DFT results

With MACE-MPA-0 (machine-learned potential), we obtain for Heusler HfPd₂Sn a wavenumber of the lowest-lying optical phonon at the Brillouin zone centre (negative if imaginary) of 96.57 cm^-1. With r2SCAN meta-GGA, we obtain for magnesium orthosilicate [P3̄m1] ([112̄0] axis strained uniaxially by +1.2%) a wavenumber of the lowest-lying optical phonon at the Brillouin zone centre (negative if imaginary) of 155.1 cm^-1, a mean high-frequency relative permittivity of 2.708 and a mean long-wavelength refractive index of 1.645. When unstrained Mg2SiO4 (forsterite) is measured, the refractive index is 1.67 (at 589 nm, single value for birefringent crystal). With HSE06 hybrid DFT, we obtain for Nb₃N [P6̄m2] a wavenumber of the lowest-lying optical phonon at the Brillouin zone centre (negative if imaginary) of -80.91 cm^-1. Calculations on Na₄RaP₂ [R3̄m] ([11̄00] axis strained uniaxially by -3%) with HSE06 hybrid DFT yield a wavenumber of the lowest-lying optical phonon at the Brillouin zone centre (negative if imaginary) of 53.50 cm^-1. Calculations on CuAl₃P₂Se₂ [P4̄m2] (-1% biaxial strain parallel to (001)) with r2SCAN meta-GGA yield a wavenumber of the lowest-lying optical phonon at the Brillouin zone centre (negative if imaginary) of 64.19 cm^-1. Calculations on Mg₄ZnS₂Te₃ [R3m] with PET-MAD-S 1.6 (machine-learned potential) yield a wavenumber of the lowest-lying optical phonon at the Brillouin zone centre (negative if imaginary) of 31.32 cm^-1. With DFT-LDA, we obtain for SnBr2 [C2/m] (+0.75% uniaxial strain along [100]) a wavenumber of the lowest-lying optical phonon at the Brillouin zone centre (negative if imaginary) of 27.90 cm^-1. Calculations on PbTe₃ [P4/mmm] (lattice parameters set to SnTe₃ values) with r2SCAN meta-GGA yield a wavenumber of the lowest-lying optical phonon at the Brillouin zone centre (negative if imaginary) of 34.56 cm^-1. Calculations on Cd₄SbAsCl₂ [I4̄] with r2SCAN meta-GGA yield a wavenumber of the lowest-lying optical phonon at the Brillouin zone centre (negative if imaginary) of 27.10 cm^-1. Calculations on GaAl₃N₃P [Cm] (-1.5% biaxial strain parallel to (010)) with r2SCAN meta-GGA yield a wavenumber of the lowest-lying optical phonon at the Brillouin zone centre (negative if imaginary) of 148.3 cm^-1. Calculations on Cd₄Zn₃S₆Se [R3m] (under biaxial strain of +1% in the (0001) plane, other dimensions fixed) with r2SCAN meta-GGA yield a wavenumber of the lowest-lying optical phonon at the Brillouin zone centre (negative if imaginary) of 24.91 cm^-1. With DFT-LDA, we obtain for CaZnAsCl [R-3m] a wavenumber of the lowest-lying optical phonon at the Brillouin zone centre (negative if imaginary) of 41.86 cm^-1.